Calculated properties

We ran PET-OMat-S (machine-learned potential) on V8Re (space group I4/mmm) and found that its bulk modulus B is 187 GPa.
When LuInSe2 (space group R3m) (constrained to the ScInSe2 lattice) is calculated with HSE06, the theoretical minimum direct band gap is 2.229 eV.